DFT results

Task: estimate the ωB97X-D3(BJ) result for BCl3 + Al(CH3)3 → BCl2CH3 + Al(CH3)2Cl (gas-phase ligand exchange).
Answer: entropy change of the reaction at 298 K and 1 bar 15.1 J/(mol K) and ZPE contribution to the enthalpy of reaction 5.3 kJ mol⁻¹

Task: estimate the r²SCAN+rVV10 result for an O atom (bonded to C and Si, and to Hf of the surface) of intact adsorbed SiMe3(OEt) on hydroxylated monoclinic HfO2(-111) surface (2.3 terminal OH/nm², 2.3 bridging OH/nm²) (coverage 0.76 × 10¹⁴ cm⁻²).
Answer: d_O-C 1.47 Å, d_O-Si 1.73 Å, O–Hf bond length to the surface 2.40 Å and height above the topmost non-hydrogen atom of the adsorbate-free surface 0.8 Å

Q: What does transition-state theory on optB88-vdW//r²SCAN+rVV10 give for the reaction HfCp(OMe)3 → Hf(C5H5)(OMe)2* + OMe* (HfCp(OMe)3 = (cyclopentadienyl)trimethoxohafnium) on clean Cu(111) surface (in-plane cell area 0.88 nm², pressure of the gas 10 Pa) (remark: r2SCAN+rVV10 missed its lab check on sticking probabilities; crowded by its periodic images; the product can fall back, so it assumes a further step that takes 1 s)?
A: The log10(net TOF / s⁻¹) at 150 °C, without competing reactions is -8.9, the log10(net TOF / s⁻¹) at 250 °C, without competing reactions is -10.4, the log10(net TOF / s⁻¹) at 350 °C, without competing reactions is -11.3 and the log10(net TOF / s⁻¹) at 450 °C, without competing reactions is -12.0.

Task: estimate the r²SCAN with semicore states result for a Ga atom (bonded to 4 O at 1.80 to 1.91 Å) (the higher in coupling of 2 such) in amorphous InGaZnO4 quenched at 270 K/ps (non-defective cell, melt-quench realization 7) (remark: such values missed their lab check; a learned potential made the glass).
Answer: C_Q(⁷¹Ga) 26.2 MHz

Task: estimate the r²SCAN result for nickel interstitial at the As-core 30-degree Shockley partial in gallium monoarsenide [F-43m, No. 216] (Burgers vector 1/6⟨112⟩, line along ⟨110⟩, glide plane (111), core structure: glide set, with its core atoms paired along the line, one defect per 16.0 Å of line).
Answer: distance between nickel and its closest atom in the bulk, charge 0 2.39 Å, Löwdin atomic charge on Ni in the bulk (q = 0) 0.48 e and V_rel in bulk (charge state 0) 7.4 Å^3

Task: estimate the ωB97M-V//ωB97X-D3(BJ) result for electron-impact ion-pair formation from gas-phase PFCl giving PCl⁺ and F⁻ (remark: not checked against measurements).
Answer: E_th (thermochemical, 0 K) 10.62 eV

Q: What does PBE0-D3(BJ)//ωB97X-D3(BJ) give for the gas-phase dissociative ionization e⁻ + In(MeCp)Me → InMe + MeCp⁺ + 2 e⁻ (remark: not checked against measurements; a ground state's spin is unsure)?
A: The E_th (thermochemical, 0 K) is 9.02 eV.

Q: What does binary-encounter-Bethe (BEB) theory on Hartree-Fock orbitals with an ωB97M-V threshold give for gaseous TeO2F2 (name: difluorodioxotellurium) (remark: not checked against measurements)?
A: The peak electron-impact total ionization cross section (TICS) is 7.32 Å² and the incident electron energy at maximum ionization cross section is 107 eV.

Task: estimate the r²SCAN+rVV10 result for a pseudomorphic Mg overlayer on single-layer WSe2 (3-ML overlayer).
Answer: work function 3.53 eV, minimum interatomic distance between the first monolayer and substrate Se 2.78 Å and abs(μ_spin) per atom (Hirshfeld, top layer) 0.00 μB

Q: What does HSE06 on r²SCAN geometries give for an In atom (bonded to 6 O; 3.85 Å from the defect) at an O vacancy holding two H (charge 0; as two H on metals; the missing O was bonded to 4 In; nearest metals In at 2.1 Å, In at 2.2 Å, In at 2.7 Å, In at 3.0 Å and In at 3.5 Å) in amorphous In-Zn oxide (In:Zn = 2:1) (remark: such values missed their lab check, which had only other elements; a learned potential made the glass; the structure isn't a minimum in HSE06)?
A: The indium-115 quadrupolar coupling C_Q is -276 MHz.

Q: What does r²SCAN give for gallium mononitride [P6_3mc, No. 186] (wurtzite phase, (10-10) biaxial tension, equal in-plane strains, zero stress normal to the plane)?
A: The energy relative to the unstrained crystal at 12% in-plane biaxial strain is 330.1 meV per atom.

Q: What does r²SCAN+rVV10 give for La-doped wurtzite AlN with La on 33.3% of cation sites ((0001) film, equibiaxial strain +2%, one SQS realization, cell contents Al32La16N48) (remark: not checked against measurements)?
A: The static k value perpendicular to the c-axis at fixed strain is 16.56 and the static k value along c at fixed strain is 18.61.

Task: estimate the binary-encounter-Bethe (BEB) theory on Hartree-Fock orbitals with an ωB97M-V threshold result for gaseous SiH2 (name: silylene) (remark: not checked against measurements).
Answer: ionization rate constant K_iz for Maxwellian electrons at T_e = 2 eV 3e-16 m³/s, ionization rate constant K_iz for Maxwellian electrons at T_e = 3 eV 2e-15 m³/s, ionization rate constant K_iz for Maxwellian electrons at T_e = 5 eV 1.1e-14 m³/s and ionization rate constant K_iz for Maxwellian electrons at T_e = 10 eV 4.5e-14 m³/s

Q: What does scalar-relativistic r²SCAN give for a gaseous Pt(g) atom (spin-polarized, lowest-energy state found)?
A: The highest occupied orbital energy is -5.53 eV.

Q: What does PW6B95-D3(BJ)//ωB97X-D3(BJ) give for the protonolysis reaction AlH(CH3)2(g) + HI(g) → AlH(CH3)I(g) + CH4(g)?
A: The molar reaction enthalpy Δ_rH at T = 298 K is -160.3 kJ mol⁻¹.

Q: What does r²SCAN ΔSCF on r²SCAN+rVV10 geometries give for an O atom (in O2; bonded to O, and to Si of the surface; one of 2 alike) of reacted O2 (inserted into a surface Si-Si bond) on H/Si0.5Ge0.5(100)-(2×1) with two H per dimer, one on each atom (coverage 0.82 × 10¹⁴ cm⁻²) (remark: not checked against measurements; one random arrangement of the alloy; other products may be lower; less sure, as electrons probably drifted into a level that the hole pulls down)?
A: The O 1s binding energy shift relative to O bonded to 2 H in gas-phase H2O is -3.59 eV and the O 1s final-state shift (screening part only) vs. O bonded to 2 H in H2O(g) is -5.09 eV.

Task: estimate the ωB97M-V/SMD//B3LYP-D4 result for the conversion of Si(CH3)(OSiH3)3 and HF to SiF(CH3)(OSiH3)2 and SiH3(OH) in an aqueous medium (undissociated species, c = 1 mol/L, pure H2O as implicit solvent only) (remark: checked against only a few measurements; the continuum hydrates HF too weakly).
Answer: G(products) − G(reactants) at 25 °C -31.0 kJ mol⁻¹ and electronic reaction energy -24.2 kJ mol⁻¹

Task: estimate the transition-state theory on PBE0-D3(BJ) on r²SCAN+rVV10 geometries result for one triplet O2 molecule in low-density amorphous form of SiO2 (remark: not checked against measurements; the glass is a bond-switching model; the search can miss sites where the gas takes an electron or reacts; uncertain by an order of magnitude or more; a real film may be far more permeable; in some cells the top is approximate, as no saddle converged, or what the saddle joins is unconfirmed).
Answer: log₁₀[P/(mol m⁻¹ s⁻¹ Pa⁻¹)] for the dilute gas at 25 °C, 5-cell median -11.3, log₁₀[P/(mol m⁻¹ s⁻¹ Pa⁻¹)] for the dilute gas at 200 °C, 5-cell median -11.9, log₁₀[P/(mol m⁻¹ s⁻¹ Pa⁻¹)] for the dilute gas at 400 °C, 5-cell median -12.1 and log₁₀[P/(mol m⁻¹ s⁻¹ Pa⁻¹)] for the dilute gas at 900 °C, 5-cell median -12.2

Task: estimate the r²SCAN + T-matrix and Boltzmann transport result for H in an interstitial position in corundum (aluminium oxide) (direction-averaged, q = +1, n_def = 1e20 cm⁻³, carrier-phonon scattering not included) (remark: this method missed its lab check on dopants that give free carriers; the defect's scattering is probably a little low).
Answer: drop in κ_lat at T = 300 K 8.0 % and Δ(1/κ) at 300 K 2.2 m K/kW

Q: What does RPBE//r²SCAN+rVV10 give for the etch step *WOF + *F → WOF2(g) (the W is an adatom, and takes F from the terrace) on W(110) with a terrace F coverage of 0.9 nm⁻² (1.13 nm² surface cell) (remark: not checked against measurements)?
A: The reaction energy with the products still adsorbed is 0.72 eV and the reaction energy to the adsorbed product in its lowest form found is 0.27 eV.

Task: estimate the r²SCAN+rVV10 result for a freestanding ZrO2 membrane with (001) faces and 6 cation layers, derived from the polar oIII polymorph (Pca2_1) (polar axis along c, 3 H2O adsorbed on each surface and 1 H⁺ transferred from the positive to the negative surface per 27 Å² cell) (remark: not checked against measurements).
Answer: projection of the mid-slab polar displacement onto its bulk direction, normalized by the bulk magnitude 108 %, absolute in-plane polar displacement of the cations with respect to the anions at mid-film 0.005 Å and cation off-centring towards the positive face, measured relative to the anions at the film centre 0.313 Å

Task: estimate the transition-state theory on r²SCAN+rVV10 result for butanethiol adsorbed on amorphous MoO3 with 4.1 OH/nm² (model of the native oxide on Mo) (1.46 nm² supercell) (remark: not checked against measurements; one patch of a glass that a learned potential made).
Answer: Arrhenius activation energy of molecular desorption at 250 °C 0.78 eV, log10 of the frequency factor for molecular desorption in s⁻¹ at 250 °C 17.7, lg(k_des/s⁻¹), molecular desorption, T = 150 °C 8.4, lg(k_des/s⁻¹), molecular desorption, T = 250 °C 10.2, lg(k_des/s⁻¹), molecular desorption, T = 350 °C 11.4 and lg(k_des/s⁻¹), molecular desorption, T = 450 °C 12.2

Task: estimate the HSE result for the Cl-terminated Si dangling bond (Si2O≡Si-Cl) near the Al2O3/Si(001) interface (0.6 Å deep in Si, interface 2, bottom Si(001)/Al2O3 interface) (remark: one site in one model).
Answer: net spin magnetic moment in charge state 0 0.00 μB, Cl–Si bond length, the shortest bond of the Cl atom, in charge state 0 2.146 Å and IAO charge of the Cl atom, charge state 0 -0.19 e

Task: estimate the rev-vdW-DF2//r²SCAN+rVV10 result for the reaction Mo(NtBu)2(NMe2)2 → C12H29MoN4* + H* (by C-H scission; Mo(NtBu)2(NMe2)2 = bis(tert-butylimido)bis(dimethylamido)molybdenum) on clean Pt(111) surface (1.07 nm² supercell) (remark: not checked against measurements; its electronic state is in doubt).
Answer: reaction energy to the adsorbed products, relative to the separated reactants -3.35 eV